HSE06 hybrid DFT run on Sr2Ca2Mg2SbAsP2 (Cm) finished: P–neighbour distance averaged over the 6 closest atoms = 2.899 Å, Sb–neighbour distance averaged over the 6 closest atoms = 3.097 Å
r2SCAN meta-GGA run on La6As3P (Cm) finished: P–neighbour distance averaged over the 6 closest atoms = 2.987 Å, As–neighbour distance averaged over the 6 closest atoms = 3.037 Å